Calculations on the O_i-Ti_Hf complex in polar orthorhombic HfO2 (Pca2_1) (charge +1, spin 1/2, about C1 symmetry, nucleus: Hf with 7 O at 2.03 to 2.25 Å, 4.61 Å from the atom with the most spin) with PBEsol on HSE06 geometries (remark: this charge is never the stable one; the electron may be partly the host's own; the isotropic part lacks core polarization) yield an isotropic hyperfine coupling constant of ¹⁷⁷Hf of 5.39 MHz and a ¹⁷⁷Hf dipolar HFC A_dip (A∥ = A_iso + 2A_dip) of 0.90 MHz.